Simulation summary

t-Hf₀.₅Zr₀.₅O₂ (101) slab in vacuum (P42/nmc, 6 cation layers), hkl referred to a 3.6×3.6×5.2 Å cell, Hf/Zr alternating planes, clean surfaces, 2 In substituting Hf and 1 O vacancy per 45 Å², dopants in the topmost cation layer by r2SCAN+rVV10 (remark: not checked against measurements; includes the doped film's leaving its phase) => site-averaged indium effective coordination number 4.75, ⟨d_bond⟩ of In 2.162 Å, mean net atomic charge of In from Bader analysis 1.94 e, In–In nearest-neighbour separation 3.49 Å, shortest In–V_O distance 2.41 Å, mean change in the vectors of bonds distant from the dopant sites 0.48 Å